Computed values

formula & system & functional & remark & reaction energy (from the separated reactants to the product) [eV] \\
\hline
bare (001) face of tetragonal-phase SrTiO3, terminated by a SrO plane & etch step ClF3(g) → ClF2 (on 3 Sr) + F (on 2 Sr) (ClF3 breaking its Cl-F bond), 1.21 nm² slab cell & r2SCAN+rVV10 & not checked against measurements & -4.04 \\